Relaxed structures from a DFT study of N on O's site near the interface of amorphous Al2O3 on amorphous In3GaZn2O8

They can include metastable forms and reference structures, such as a clean host or a free molecule. Learned potentials proposed many of the starting structures, and made any amorphous part.

A periodic cell (Al52Ga10In30NO157Zn20, charge +4, net moment 1 μB), relaxed in r2SCAN:
270
Lattice="11 0 0 0 11 0 0 0 26.1985" pbc="T T T"
O 7.584 9.326 0.293
O 0.378 10.039 0.253
In 8.293 3.318 0.359
In 2.58 3.72 0.476
O 5.63 7.09 0.646
Zn 6.824 0.069 0.668
Zn 3.509 0.351 0.707
O 9.305 4.992 0.913
Ga 5.8 5.188 1
In 9.477 9.064 1.02
In 0.102 6.021 1.08
In 3.579 7.426 1.141
O 6.005 3.04 1.169
O 3.89 5.188 1.336
O 1.416 7.679 1.252
Zn 0.015 2.629 1.613
O 3.283 9.69 1.732
O 3.272 2.111 1.829
O 9.182 2.211 1.924
Zn 1.359 9.618 1.998
O 0.962 4.256 2.262
O 9.699 7.316 2.33
O 5.943 10.943 2.432
O 0.893 0.876 2.537
Zn 8.614 5.549 2.628
O 6.707 5.565 2.64
O 8.99 10.326 2.683
In 5.322 1.968 2.801
Zn 3.976 5.025 3.249
O 4.268 7.254 3.212
Ga 10.432 0.182 3.44
Ga 2.352 1.675 3.405
In 4.351 9.603 3.502
Zn 8.818 2.695 3.728
O 0.278 9.459 3.759
Ga 10.133 7.859 4.028
In 7.37 10.571 4.031
O 3.712 0.601 4.128
O 4.748 3.514 4.085
O 7.094 1.754 4.185
O 9.426 4.528 4.162
In 0.607 4.655 4.3
In 6.339 6.902 4.271
O 6.026 9.046 4.63
O 10.095 1.43 4.718
O 2.659 5.267 4.714
O 1.733 2.746 4.793
O 0.387 6.758 4.793
Zn 3.169 7.056 4.912
O 8.528 7.627 4.957
O 3.23 8.903 5.27
Zn 1.426 9.544 5.354
In 6.231 3.109 5.549
O 6.836 5.144 5.489
O 8.216 10.428 5.944
O 4.947 6.784 5.99
Zn 3.707 0.583 6.115
In 3.09 3.952 6.246
In 8.772 5.069 6.203
Zn 1.082 1.712 6.321
O 4.53 2.352 6.524
O 10.841 4.223 6.456
In 9.124 1.162 6.554
O 1.896 10.95 6.579
O 8.083 2.977 6.668
O 0.042 8.963 6.697
Zn 0.342 7.041 6.751
In 4.946 8.659 6.792
In 8.794 8.623 6.931
Zn 5.828 5.589 7.26
O 1.408 5.525 7.387
O 4.765 10.616 7.425
O 9.509 6.635 7.469
N 0.41 4.676 7.615
O 10.854 1.073 7.704
O 2.098 2.749 7.724
O 6.92 8.718 7.89
O 4.245 4.648 7.957
Ga 0.516 10.3 7.978
O 7.307 5.036 8.324
In 6.563 10.89 8.428
O 8.345 0.871 8.498
In 4.009 2.454 8.657
O 4.334 8.09 8.794
In 7.749 3 8.887
O 9.76 9.534 8.942
O 5.979 1.889 9.012
In 0.441 3.066 9.194
Zn 8.948 5.731 9.191
O 1.558 9.838 9.448
In 3.835 9.95 9.621
O 9.496 3.904 9.688
O 3.345 0.903 9.83
In 6.31 7.953 9.841
In 3.861 5.329 9.881
In 9.29 0.297 10.313
O 5.97 10.036 10.291
O 1.882 4.063 10.36
O 8.283 7.212 10.353
Ga 9.784 8.329 10.373
O 10.965 1.464 10.451
O 4.435 3.361 10.637
Zn 1.702 8.247 10.568
Zn 1.643 0.554 10.651
O 5.496 6.304 10.815
O 0.109 7.153 10.752
O 7.886 1.814 10.946
Zn 5.859 1.984 11.027
O 2.722 6.66 10.984
O 9.683 9.693 11.648
Ga 2.912 3.089 11.689
O 3.173 9.276 11.657
In 1.164 5.551 11.913
In 9.137 2.996 12.038
Zn 7.98 6.434 12.171
O 2.147 1.542 12.275
In 4.33 7.309 12.262
O 10.826 4.016 12.428
Zn 5.805 10.3 12.548
O 5.34 1.137 12.637
O 7.843 4.615 12.575
O 6.097 8.402 12.586
O 2.938 4.527 12.799
O 10.03 1.407 13.279
Ga 9.908 9.055 13.377
O 8.662 7.66 13.477
Ga 0.851 1.476 13.575
In 2.48 9.443 13.643
O 0.601 8.404 13.734
O 0.757 5.737 14.022
O 3.392 7.536 14.012
Ga 5.876 1.982 14.17
O 5.614 3.825 14.199
Al 10.915 4.237 14.186
O 7.7 2.413 14.318
Al 7.434 4.232 14.268
Zn 3.814 4.486 14.436
O 1.379 10.986 14.498
In 7.01 8.404 14.56
O 6.355 10.393 14.573
O 0.95 2.921 14.706
O 9.431 9.983 14.887
O 9.357 4.5 14.964
Al 0.681 7.142 14.996
In 9.113 1.091 15.208
O 7.211 5.721 15.325
O 3.041 9.377 15.704
O 5.233 1.518 15.875
O 4.011 5.769 15.937
Al 8.917 5.954 15.948
O 10.133 7.265 15.874
Al 3.604 7.628 15.88
O 5.565 7.667 15.953
O 2.998 3.518 16.249
O 1.883 6.879 16.219
Al 1.798 10.521 16.239
Al 6.123 10.994 16.216
Al 5.725 5.843 16.424
Al 9.701 8.973 16.354
Al 1.206 2.64 16.483
O 10.368 2.072 16.646
O 8.009 8.47 16.593
Al 2.338 5.186 16.704
O 7.778 0.389 16.752
O 2.031 1.135 16.844
Al 4.528 2.827 16.913
O 0.278 9.698 16.912
O 0.619 4.309 17.021
O 5.725 4.144 17.185
Al 9.746 3.55 17.425
O 5.468 9.833 17.373
O 8.848 5.124 17.505
Al 6.5 8.267 17.495
O 8.016 2.842 17.828
O 3.821 7.747 17.862
O 6.589 6.387 17.969
Al 7.238 4.413 18.11
O 2.567 10.246 18.194
Al 7.872 1.181 18.331
Al 4.065 9.4 18.348
O 4.184 1.993 18.407
O 2.519 5.287 18.45
Al 0.812 9.581 18.646
Al 2.518 1.11 18.673
O 1.391 2.545 18.782
Al 2.688 6.946 18.954
Al 1.091 4.347 19.093
O 6.444 0.566 19.189
O 10.162 3.465 19.208
O 1.304 7.978 19.186
O 6.797 8.534 19.247
O 10.115 9.051 19.241
O 9.295 0.84 19.34
O 0.75 0.161 19.541
Al 10.852 1.812 19.523
O 0.012 5.716 19.495
Al 7.188 6.805 19.687
Al 5.032 1.518 19.92
O 7.472 4.709 19.867
Al 10.64 7.413 19.932
Al 9.399 5.019 19.997
O 8.893 6.789 20.059
O 4.505 9.344 20.146
Al 9.448 10.312 20.246
Al 6.358 9.972 20.304
O 3.325 0.862 20.371
O 3.417 6.76 20.543
O 5.859 2.815 20.92
O 1.85 4.261 20.871
O 5.915 6.378 20.873
O 7.953 10.171 21.087
O 0.413 1.848 21.259
Al 6.099 4.623 21.277
Al 4.802 7.749 21.287
Al 0.919 0.132 21.411
O 5.522 0.333 21.408
Al 3.762 10.473 21.467
Al 2.944 5.454 21.617
O 2.064 9.792 21.568
O 9.748 4.632 21.704
O 0.128 7.379 21.66
O 10.39 10.337 21.728
Al 1.4 3.019 22.035
O 6.146 8.75 21.985
Al 6.434 1.663 22.209
O 4.363 4.544 22.201
Al 1.704 8.09 22.391
Al 0.146 5.675 22.532
O 8.128 2.076 22.61
O 3.615 8.194 22.608
Al 7.581 9.455 22.651
O 7.149 4.712 22.802
O 1.905 6.244 22.795
O 2.782 2.321 22.949
Al 8.703 3.8 22.853
O 0.658 3.949 23.265
O 3.924 10.83 23.318
Al 10.484 9.944 23.428
O 0.939 0.373 23.46
Al 4.151 3.317 23.457
O 9.017 8.792 23.488
O 7.056 10.925 23.64
O 5.595 2.286 23.666
Al 2.589 0.8 23.856
O 0.778 8.76 23.889
O 10.127 5.804 24.004
Al 8.388 1.216 24.191
Al 6.583 5.625 24.226
O 5.056 6.362 24.169
Al 4.151 7.81 24.219
Al 5.379 10.691 24.31
Al 9.336 7.279 24.422
O 9.232 3.311 24.511
O 9.779 0.202 24.61
Al 10.914 3.982 24.83
O 7.633 6.96 24.84
O 5.4 9.002 24.828
O 4.037 3.326 25.242
Al 0.435 0.668 25.36
O 2.856 8.003 25.403
O 2.254 0.739 25.554
Al 5.679 2.51 25.575
O 6.591 4.455 25.577
Al 1.094 8.41 25.629
O 7.444 1.631 25.658
O 5.142 0.661 25.817
O 1.1 4.911 25.82
O 10.343 7.694 25.845
Al 6.581 8.072 25.771
O 0.262 2.398 25.877

A periodic cell (Al52Ga10In30NO157Zn20, charge +5), relaxed in HSE06:
270
Lattice="11 0 0 0 11 0 0 0 26.1985" pbc="T T T"
O 7.618 9.379 0.216
O 0.343 10.044 0.229
In 8.196 3.291 0.353
In 2.682 3.813 0.492
Zn 6.792 0.046 0.709
Zn 3.461 0.349 0.699
O 5.644 7.318 0.718
Ga 5.852 5.479 1.005
In 0.107 6.07 1.015
In 9.468 9.063 0.997
O 6.108 2.831 1.133
O 9.496 4.639 1.171
In 3.561 7.529 1.159
O 1.41 7.711 1.219
O 3.982 5.263 1.333
Zn 10.912 3.014 1.477
O 3.305 2.156 1.811
O 3.285 9.693 1.76
Zn 1.327 9.688 2.031
O 9.432 1.997 2.148
O 1.091 4.403 2.243
O 9.684 7.254 2.279
O 1.01 0.725 2.522
O 5.93 10.95 2.472
O 6.776 5.648 2.639
Zn 8.678 5.525 2.724
O 8.954 10.285 2.661
In 5.311 1.982 2.82
Ga 10.291 0.492 3.131
O 4.274 7.221 3.232
Ga 2.34 1.667 3.346
Zn 4.021 5.125 3.275
In 4.346 9.654 3.523
O 0.215 9.46 3.69
Zn 8.899 2.722 3.873
Ga 10.125 7.939 3.944
In 7.379 10.564 4.028
O 3.736 0.667 4.123
O 7.126 1.793 4.138
O 4.719 3.553 4.133
In 0.687 4.761 4.242
O 9.522 4.536 4.309
In 6.391 6.959 4.288
O 6.012 9.068 4.621
O 1.715 2.786 4.704
O 0.382 6.81 4.718
O 10.167 1.374 4.77
O 2.669 5.309 4.828
O 8.52 7.726 4.889
Zn 3.224 7.101 4.959
Zn 1.354 9.611 5.241
O 3.211 8.96 5.259
In 6.3 3.086 5.536
O 6.84 5.124 5.459
In 3.25 3.752 6.031
O 5.014 6.827 5.989
O 8.082 10.476 5.988
Zn 3.699 0.516 6.114
Zn 1.039 1.694 6.212
In 8.716 5.043 6.3
O 4.654 2.263 6.523
O 1.865 10.959 6.523
In 9.153 1.102 6.567
O 8.165 2.955 6.62
O 0.121 4.539 6.619
Zn 0.233 7.128 6.61
O 10.963 9.047 6.65
In 4.971 8.672 6.814
In 8.759 8.667 6.898
Zn 5.785 5.557 7.248
O 9.467 6.658 7.404
O 4.763 10.605 7.451
O 2.135 2.762 7.589
O 10.882 1.099 7.712
N 0.708 4.787 7.706
O 1.266 5.874 7.805
O 4.193 4.628 7.91
O 6.929 8.728 7.91
Ga 0.544 10.307 7.955
O 7.322 5.002 8.254
In 6.558 10.911 8.434
O 8.353 0.852 8.503
In 4.02 2.461 8.629
O 4.347 8.096 8.791
In 7.825 2.981 8.879
O 6.012 1.927 9.009
O 9.77 9.53 8.959
In 0.486 2.922 9.157
Zn 8.932 5.758 9.171
O 9.639 3.936 9.262
O 1.59 9.785 9.392
In 3.832 9.947 9.605
O 3.327 0.904 9.771
In 3.869 5.311 9.86
In 6.306 7.973 9.853
In 9.321 0.293 10.306
O 1.849 3.982 10.345
O 5.956 10.043 10.277
O 0.027 1.363 10.44
O 8.271 7.191 10.358
Ga 9.769 8.328 10.385
Zn 1.69 8.184 10.517
O 4.417 3.36 10.612
Zn 1.692 0.465 10.704
O 5.464 6.326 10.788
O 0.079 7.128 10.75
O 7.972 1.902 10.904
Zn 5.894 2.031 11.008
O 2.695 6.588 10.971
O 3.108 9.263 11.64
Ga 2.9 3.055 11.669
O 9.627 9.685 11.658
In 1.113 5.464 11.873
Zn 7.996 6.413 12.195
In 4.288 7.321 12.227
O 2.166 1.51 12.297
In 9.009 2.863 12.363
O 10.719 3.96 12.441
O 5.424 1.158 12.617
O 7.79 4.607 12.624
O 6.04 8.41 12.598
Zn 5.812 10.306 12.555
O 2.886 4.465 12.802
O 10.057 1.309 13.367
Ga 9.871 9.057 13.393
O 8.61 7.678 13.487
Ga 0.886 1.461 13.615
O 0.561 8.401 13.745
In 2.446 9.392 13.652
O 0.704 5.734 13.959
O 3.386 7.512 13.993
Ga 5.885 1.959 14.19
Al 10.894 4.231 14.195
O 7.735 2.405 14.281
O 5.604 3.791 14.254
Al 7.389 4.247 14.317
Zn 3.79 4.459 14.431
O 1.412 10.961 14.507
In 6.967 8.401 14.572
O 6.352 10.396 14.591
O 0.924 2.915 14.731
O 9.415 9.963 14.918
O 9.339 4.488 14.992
Al 0.654 7.113 14.973
In 9.134 1.05 15.283
O 7.194 5.705 15.372
O 3.032 9.337 15.701
O 5.242 1.51 15.888
O 3.999 5.745 15.935
O 10.12 7.236 15.873
Al 3.584 7.595 15.87
Al 8.899 5.942 15.979
O 5.552 7.645 15.963
O 1.864 6.835 16.18
Al 1.805 10.491 16.247
Al 6.117 10.981 16.237
O 2.984 3.501 16.263
Al 9.697 8.935 16.362
Al 1.193 2.628 16.521
Al 5.7 5.827 16.455
O 7.999 8.441 16.597
O 10.357 2.064 16.682
Al 2.324 5.165 16.711
O 7.764 0.395 16.772
O 2.018 1.113 16.842
Al 4.517 2.817 16.927
O 0.275 9.669 16.906
O 0.599 4.303 17.029
O 5.709 4.131 17.215
Al 9.742 3.554 17.446
O 5.465 9.811 17.379
O 8.841 5.121 17.537
Al 6.494 8.243 17.502
O 8.009 2.846 17.842
O 3.799 7.722 17.855
O 6.573 6.369 17.988
Al 7.226 4.412 18.132
O 2.561 10.226 18.182
Al 7.86 1.189 18.349
Al 4.053 9.373 18.333
O 4.168 1.974 18.414
O 2.497 5.276 18.451
Al 0.804 9.559 18.636
Al 2.502 1.09 18.666
O 1.378 2.535 18.753
Al 2.673 6.93 18.956
Al 1.079 4.335 19.103
O 6.43 0.57 19.194
O 10.161 3.46 19.227
O 1.291 7.96 19.185
O 10.11 9.037 19.23
O 9.294 0.836 19.334
O 6.774 8.512 19.251
O 0.751 0.149 19.516
Al 10.85 1.802 19.512
O 0.009 5.698 19.536
Al 7.177 6.789 19.702
Al 5.013 1.511 19.929
O 7.455 4.702 19.891
Al 10.631 7.403 19.937
Al 9.386 5.012 20.012
O 8.884 6.78 20.054
O 4.488 9.336 20.134
Al 9.449 10.305 20.226
Al 6.343 9.962 20.293
O 3.301 0.852 20.373
O 3.42 6.738 20.533
O 5.838 2.81 20.95
O 1.872 4.234 20.866
O 5.914 6.37 20.902
O 7.948 10.168 21.056
O 0.438 1.833 21.237
Al 6.089 4.62 21.311
Al 4.792 7.744 21.267
Al 0.929 0.116 21.378
O 5.507 0.326 21.402
Al 3.746 10.462 21.449
Al 2.942 5.44 21.617
O 2.06 9.765 21.56
O 9.699 4.644 21.727
O 0.115 7.378 21.662
O 10.394 10.338 21.699
Al 1.404 3.006 22.031
O 6.136 8.755 21.954
Al 6.433 1.646 22.21
O 4.363 4.552 22.245
Al 1.694 8.069 22.386
Al 0.126 5.671 22.521
O 8.118 2.087 22.645
O 3.614 8.146 22.606
Al 7.582 9.441 22.609
O 1.887 6.224 22.779
Al 8.677 3.815 22.893
O 7.107 4.703 22.865
O 2.776 2.334 22.983
O 0.618 3.932 23.236
O 3.892 10.822 23.291
O 0.928 0.361 23.439
O 9.024 8.811 23.447
Al 10.502 9.956 23.396
Al 4.169 3.3 23.474
O 7.044 10.909 23.592
O 5.583 2.22 23.69
Al 2.564 0.792 23.844
O 0.766 8.75 23.883
O 10.147 5.84 24.004
Al 8.354 1.134 24.162
Al 4.144 7.806 24.223
Al 5.361 10.685 24.245
Al 6.598 5.653 24.282
O 5.057 6.362 24.316
Al 9.357 7.316 24.378
O 9.775 0.193 24.573
O 9.185 3.426 24.567
Al 10.913 3.946 24.812
O 7.649 7.017 24.819
O 5.405 9.008 24.751
O 4.096 3.312 25.266
Al 0.407 0.669 25.359
O 2.861 8.05 25.405
O 2.225 0.743 25.539
O 7.465 1.581 25.635
Al 5.632 2.345 25.603
Al 1.094 8.451 25.627
Al 6.592 8.147 25.714
O 5.12 0.575 25.801
O 0.188 2.385 25.849
O 6.688 4.646 25.757
O 1.094 4.857 25.83
O 10.334 7.687 25.841

A periodic cell (Al52Ga10In30NO157Zn20, charge +4, net moment 1 μB), relaxed in HSE06:
270
Lattice="11 0 0 0 11 0 0 0 26.1985" pbc="T T T"
O 7.584 9.437 0.213
O 0.259 10.002 0.227
In 8.163 3.322 0.444
In 2.654 3.821 0.588
Zn 6.815 0.155 0.675
Zn 3.475 0.356 0.662
O 5.572 7.362 0.712
O 9.261 4.939 0.992
Ga 5.819 5.526 1.035
In 0.025 5.991 0.996
In 9.405 9.007 0.987
O 6.051 2.868 1.132
In 3.463 7.503 1.076
O 1.304 7.668 1.141
O 3.96 5.275 1.362
Zn 0.002 2.622 1.597
O 3.22 9.722 1.717
O 3.258 2.095 1.822
O 9.179 2.146 1.889
Zn 1.311 9.635 1.937
O 0.979 4.248 2.231
O 9.703 7.311 2.3
O 5.92 10.942 2.418
O 0.858 0.882 2.509
Zn 8.587 5.549 2.685
O 6.661 5.758 2.734
O 8.965 10.251 2.713
In 5.304 1.948 2.802
O 3.875 7.32 3.135
Zn 4.121 5.219 3.345
Ga 10.398 0.174 3.388
Ga 2.346 1.603 3.386
In 4.298 9.507 3.487
Zn 8.788 2.603 3.697
O 0.317 9.498 3.729
O 4.818 3.568 4.043
Ga 10.186 7.936 3.965
In 7.322 10.522 4.037
O 3.698 0.531 4.115
O 9.428 4.43 4.095
O 7.057 1.715 4.179
In 0.626 4.57 4.289
O 6.005 8.978 4.498
In 6.591 6.93 4.553
Zn 2.525 7.157 4.555
O 10.009 1.321 4.736
O 2.675 5.254 4.748
O 0.521 6.873 4.684
O 1.75 2.656 4.78
O 8.579 7.86 4.864
O 3.155 8.813 5.312
Zn 1.356 9.534 5.432
In 6.245 3.126 5.514
O 7.045 5.082 5.642
Zn 3.733 0.525 6.092
O 5.18 6.77 6.129
O 7.939 10.438 6.113
In 3.082 3.927 6.208
Zn 1.106 1.675 6.347
O 0.134 4.645 6.323
In 9.036 4.7 6.255
O 4.519 2.351 6.493
In 9.113 1.051 6.601
O 1.92 10.923 6.624
O 8.038 2.836 6.668
Zn 0.164 6.649 6.711
O 10.957 8.915 6.717
In 4.623 8.527 6.9
In 8.742 8.587 6.921
O 9.248 6.578 7.292
Zn 5.948 5.54 7.388
O 4.739 10.525 7.42
O 10.857 0.992 7.688
O 2.057 2.846 7.706
O 4.174 4.658 7.986
O 6.87 8.599 7.996
Ga 0.499 10.219 7.996
In 6.606 10.779 8.263
O 8.334 0.821 8.564
In 4.061 2.474 8.606
O 0.944 6.645 8.623
O 7.115 4.926 8.733
O 9.633 3.892 8.836
In 7.758 2.938 8.893
O 3.917 8.203 8.887
O 5.978 1.766 8.996
O 9.745 9.562 8.989
In 0.476 3.079 9.082
Zn 8.888 5.746 9.065
N 0.004 6.351 9.495
O 1.542 9.801 9.508
Zn 2.125 7.887 9.728
In 3.891 10.129 9.739
O 3.215 1.034 9.815
In 3.914 5.23 9.981
In 6.439 8.013 9.995
O 5.989 10.062 10.225
In 9.307 0.372 10.344
O 10.943 1.558 10.434
O 1.873 3.934 10.432
Ga 9.771 8.431 10.42
O 8.376 7.205 10.455
Zn 1.506 0.482 10.612
O 4.5 3.302 10.619
O 0.163 7.168 10.598
O 5.434 6.409 10.757
O 8.01 2.014 10.95
Zn 5.974 1.949 10.995
O 2.695 6.56 11.096
Ga 2.985 2.82 11.602
O 9.722 9.736 11.711
O 3.653 9.48 11.87
In 1.347 5.26 12.137
In 4.351 7.388 12.248
O 2.128 1.349 12.26
Zn 8.121 6.4 12.265
In 9.094 2.9 12.451
O 6.202 8.356 12.547
O 5.432 1.179 12.64
Zn 5.568 10.248 12.583
O 10.707 4.093 12.745
O 3.037 4.199 12.817
O 7.885 4.635 12.775
O 10.058 1.228 13.345
Ga 9.943 9.085 13.451
Ga 0.884 1.396 13.6
O 8.72 7.679 13.552
In 2.495 9.416 13.623
O 0.619 8.357 13.711
O 3.397 7.514 13.994
Ga 5.957 1.979 14.187
O 0.968 5.665 14.172
O 7.813 2.398 14.333
O 5.704 3.801 14.35
Al 7.489 4.253 14.46
Zn 3.863 4.37 14.469
In 7.014 8.394 14.53
O 1.377 10.894 14.511
Al 10.998 4.261 14.591
O 6.325 10.348 14.587
O 0.98 2.793 14.726
Al 0.755 7.148 15.015
O 9.411 9.926 14.994
In 9.197 1.028 15.305
O 9.336 4.463 15.316
O 7.213 5.739 15.444
O 3.135 9.392 15.675
O 5.28 1.516 15.884
O 4.004 5.767 15.896
O 10.239 7.245 15.919
Al 3.636 7.638 15.86
O 5.587 7.663 15.94
Al 8.816 6.196 16.184
Al 1.871 10.494 16.231
Al 6.124 10.978 16.219
O 3.027 3.517 16.252
O 1.937 6.965 16.264
Al 9.774 8.915 16.433
Al 1.257 2.63 16.526
Al 5.684 5.836 16.459
O 0.599 4.385 16.604
Al 2.322 5.211 16.629
O 8.107 8.171 16.633
O 10.387 2.08 16.702
O 7.783 0.367 16.758
O 2.083 1.113 16.817
Al 4.541 2.821 16.923
O 0.345 9.689 16.886
Al 9.698 3.669 17.231
O 5.688 4.159 17.239
O 5.518 9.803 17.371
Al 6.508 8.219 17.501
O 8 2.914 17.739
O 8.836 5.242 17.692
O 3.855 7.728 17.86
O 6.521 6.386 18.011
Al 7.197 4.453 18.157
O 2.608 10.241 18.167
Al 7.854 1.257 18.292
Al 4.09 9.384 18.317
O 4.178 2.002 18.411
O 2.422 5.291 18.386
Al 2.518 1.123 18.645
O 1.405 2.638 18.601
Al 0.852 9.616 18.613
Al 2.655 6.949 18.904
O 10.219 3.547 19.047
O 6.431 0.642 19.144
O 10.106 9.107 19.131
Al 1.089 4.376 19.191
O 1.3 8.016 19.169
O 6.779 8.544 19.239
O 9.293 0.898 19.264
O 0.786 0.241 19.417
Al 10.842 1.871 19.363
O 0.032 5.778 19.47
Al 7.162 6.819 19.723
Al 9.383 5.072 19.847
Al 5.024 1.577 19.939
O 7.43 4.749 19.899
Al 10.62 7.469 19.885
O 8.883 6.843 20
O 4.485 9.383 20.109
Al 9.422 10.362 20.152
Al 6.329 10.021 20.256
O 3.273 0.926 20.365
O 3.397 6.754 20.496
O 1.857 4.272 20.878
O 5.897 6.417 20.92
O 5.827 2.866 20.965
O 7.935 10.23 21.004
O 0.432 1.919 21.108
Al 4.77 7.791 21.247
Al 0.928 0.201 21.318
O 5.502 0.394 21.346
Al 6.089 4.659 21.345
Al 3.739 10.525 21.407
O 9.753 4.646 21.547
O 2.046 9.82 21.489
Al 2.914 5.502 21.634
O 0.071 7.468 21.608
O 10.393 10.393 21.599
O 6.104 8.832 21.929
Al 1.335 3.047 22.036
Al 6.462 1.692 22.247
O 4.324 4.608 22.265
Al 1.647 8.14 22.335
Al 0.024 5.737 22.434
O 8.123 2.274 22.614
O 3.563 8.171 22.567
Al 7.528 9.574 22.584
O 1.785 6.27 22.745
Al 8.777 4.071 22.922
O 7.115 4.815 22.884
O 2.71 2.399 23.001
O 0.516 3.965 23.24
O 3.891 10.88 23.228
O 0.911 0.438 23.308
Al 10.438 10.017 23.305
O 8.958 8.895 23.396
O 6.998 0.067 23.5
Al 4.113 3.355 23.495
O 5.54 2.309 23.679
O 9.76 5.843 23.713
Al 2.539 0.806 23.791
O 0.716 8.835 23.827
Al 8.489 1.459 24.168
Al 4.099 7.879 24.194
Al 5.353 10.78 24.216
Al 6.526 5.718 24.301
O 4.978 6.418 24.297
Al 9.211 7.363 24.301
O 9.777 0.269 24.503
O 9.253 3.297 24.561
O 5.349 9.093 24.735
O 7.539 7.109 24.823
Al 10.997 3.71 24.869
Al 0.406 0.565 25.338
O 4.017 3.331 25.287
O 2.777 8.059 25.344
O 2.208 0.541 25.465
O 7.427 1.67 25.585
Al 5.615 2.429 25.59
Al 0.997 8.416 25.56
O 10.266 7.652 25.725
Al 6.513 8.232 25.735
O 5.103 0.647 25.771
O 6.61 4.68 25.755
O 1.05 4.802 25.809
O 0.296 2.256 25.881
